Calculated properties

gaseous AlCl2(OCH2CF3)⁻ (doublet, anion of: dichloro(2,2,2-trifluoroethoxo)aluminium) was studied in ωB97X-D3(BJ), where its aluminum–chlorine distance (centre to ligand) equals 2.205 angstrom, its internuclear separation R(Al–O) equals 1.761 angstrom, its ∠Cl–Al–Cl equals 106 degrees and its angle Cl-Al-O equals 106 degrees.